| Crystal | System | Theory | Mean bond length from W to F [Å] | Mean bond length from W to oxo [Å] | Mean bond length from W to hydroxide [Å] | Number of hydrogen bonds donated to the outer waters | Number of hydrogen bonds accepted from the outer waters |
|---|---|---|---|---|---|---|---|
| [WO₂F(OH)₃]³⁻ in aqueous solution | octahedral, doublet | B3LYP-D4/C-PCM with 12 explicit outer waters | 2.163 | 1.829 | 2.084 | 2 | 10 |